First-principles data

Calculations on aluminum-site chromium (Cr_Al) in α-Al2O3 (R-3c, #167) (charge +1, spin 1, about C1 symmetry, nucleus: O with 1 Cr at 1.87 Å and 3 Al at 1.88 to 2.01 Å, 1.87 Å from the atom with the most spin) with PBEsol on HSE06 geometries yield an isotropic ¹⁷O hyperfine coupling a of 2.64 MHz, an axial ¹⁷O hyperfine coupling b (A∥ = a + 2b) of 2.22 MHz, a quadrupole coupling eQVzz/h of ¹⁷O of -2.49 MHz and a net spin on the atom (in its Voronoi cell) of 0.033 electrons.
Calculations on the etch step (*Ge)GeHCl2 + HF(g) + H2O(g) → *GeH + GeHCl2F(g) + H2O(g) (HF breaking the last Ge-Ge back bond, with H2O as the proton's relay) on Ge(111) with a monolayer of H (one on each outermost Ge atom) (periodic slab with a lateral area of 1.25 nm²) with r²SCAN+rVV10 (remark: not checked against measurements) yield a co-adsorption energy of both molecules before reaction (negative if bound) of -0.89 eV, a reaction energy (from the separated reactants to the separated products) of 0.21 eV, a reaction energy (from the separated reactants to the adsorbed products, before desorption) of -0.27 eV and a desorption energy of both gaseous products of 0.49 eV.